First-principles data

Pd15AuSn4 [P4/mmm]; DFT (r2SCAN); lightness in the CIE L*a*b* color space 84; CIELAB red-green coordinate a* -2; CIELAB b* 4; C* value in CIELAB color space 4
TiP2S6 [Fdd2]; DFT (r2SCAN); n(Ti 3d) per atom summed over filled states 2.6; occupied Ti 3d band centre relative to the VBM -2.38 eV; n(P 3p) per atom summed over filled states 2.9; n(S 3p) per atom summed over filled states 4.5; occupied S 3p band centre relative to the VBM -2.24 eV
Ti4Nb4Al [Fmmm]; DFT (r2SCAN); largest on-site spin moment (sphere-integrated) 0.91 μ_B
V5FeRu6 [Cmmm]; DFT (r2SCAN); J_s 0.10 T; spin polarisation at the Fermi level -70 %
CsKReF6 [P-31c]; DFT (r2SCAN); Bader volume averaged over Cs sites 38.0 Å³; Bader volume averaged over K sites 20.1 Å³; Bader volume averaged over Re sites 11.8 Å³; Bader volume averaged over F sites 17.2 Å³
Ca2Sc2Sb2O [I4/mmm], antimony-121 Mössbauer spectra; DFT (r2SCAN); Sb isomer shift δ (vs. InSb) 1.91 mm/s; Mössbauer quadrupole coupling of antimony -1.38 mm/s; V_zz(Sb) 3.16 ×10²¹ V/m²; electric field gradient asymmetry η at the antimony nucleus 0.14
V3Co3Pt2 [Pmmm]; DFT (r2SCAN); R(450 nm) 63 %; R(550 nm) 62 %; R(633 nm) 60 %; R(650 nm) 59 %
NaNpS2 [R-3m]; DFT (r2SCAN); mass density 5.57 g/cm3
Mg5AgIn2Ga2 [P4/mbm]; DFT (r2SCAN); V_zz(Ag) -3.60 ×10²¹ V/m²; electric field gradient asymmetry η at the silver nucleus 0.00; V_zz(In) -4.42 ×10²¹ V/m²; electric field gradient asymmetry η at the indium nucleus 0.12; magnitude of the In quadrupole coupling constant 82.5 MHz; highest ν_NQR(In) 13.7 MHz
La3ZnGaSe7 [P63]; r2SCAN + SOC; valence-band spin-orbit splitting Δ_SO 0.42 eV; magnitude of the valence-band spin splitting 13 meV; spin-splitting coefficient α_VB 0.24 eV Å; spin-orbit-induced spin splitting in the conduction band 6 meV
K2Li2CdF6 [C2/m]; hybrid DFT (HSE06); calculated band gap 6.99 eV
YMgPd5As2 [P4/mmm]; DFT (r2SCAN); V/N 16.9 Å^3/atom